Computed values

AlMe2Cl adsorbed on fluorinated monoclinic HfO2(-111), with 18.3 F per nm², not dissociated, surface concentration 0.76E14 cm-2
functional: r2SCAN+rVV10
remark: not checked against measurements; the surface is metastable, as it has a lower form; a bond of the surface opens
adsorption energy (against half a free [AlMe2Cl]2 molecule): -0.75 eV

AlMe2Cl adsorbed on hydroxylated α-Al2O3(0001), with 15.3 bridging OH per nm², not dissociated, surface concentration 0.73E14 cm-2
functional: r2SCAN+rVV10
remark: not checked against measurements
adsorption energy (against half a free [AlMe2Cl]2 molecule): -1.30 eV

AlMe2Cl adsorbed on GaN(0001), with OH on three in four of the top Ga atoms and H2O on the rest, not dissociated, surface concentration 0.95E14 cm-2
functional: rev-vdW-DF2//r2SCAN+rVV10
remark: not checked against measurements; the slab has an unscreened polarization field; the surface is metastable, as it has a lower form
adsorption energy (against half a free [AlMe2Cl]2 molecule): -0.85 eV

BH3 adsorbed on the hydrogen-terminated Si0.5Ge0.5(100) surface with a (2×1) dimer reconstruction and a single H on each dimer atom, not dissociated, surface concentration 0.82E14 cm-2
functional: HSE06-D3//r2SCAN+rVV10
remark: not checked against measurements; one random arrangement of the alloy
adsorption energy (against half a free B2H6 molecule): 0.13 eV